First-principles data

Q: What does DFT (r2SCAN) give for β′-CuZn?
A: The mean Cu Bader volume is 12.7 Å³ and the mean Zn Bader volume is 12.2 Å³.

Q: What does DFT (r2SCAN) give for TlBaVO4 (space group Pnma)?
A: The energy above the convex hull is 0.0 meV per atom, the cohesive energy is 5.47 eV/atom, the ρ_calc is 6.21 g/cm³ and the energy of formation including the spin-orbit interaction is -2.568 eV/atom.